| crystal | symmetry | case | functional | remark | result |
|---|---|---|---|---|---|
| ScInAlN3 | P3m1, #156 | under uniaxial strain of -0.75% in the [11-20] direction | HSE | - | theoretical lowest direct band-gap energy E_dir 2.914 eV |
| LaPdGa6 | P4/mmm, #123 | ε_biax = -3.6% in the (110) plane | GGA-PBE | - | strain perpendicular to the (110) plane 4.658 % |
| CdI2-type MgBr2 | P-3m1 | +1% biaxial strain in the (0001) plane | PBE+D3(BJ) | without LO-TO splitting | ω_max(Γ) 296 1/cm |
| PbGe | P-3m1 | - | LDA | doubtful: it includes the strain energy of another functional's geometry | formation enthalpy 0.3 eV/atom |